PBEsol predicts that Ga replacing Al in Al₂NiCoIr₂Hf₂ [P4̄m2] (25% Ga) has a density of states within about 0.4 eV of the Fermi level of 0.531 states/eV per atom, a spin polarisation near the Fermi level of 9.85 %, a net spin moment of the cell of 2.153 μB and a largest spin moment on one atom of 1.026 μB.
r²SCAN+rVV10 predicts that Cd replacing Al in Al₂Co₂Si [P3̄m1] (1 in 12) has a density of states within about 0.4 eV of the Fermi level of 0.580 states/eV per atom.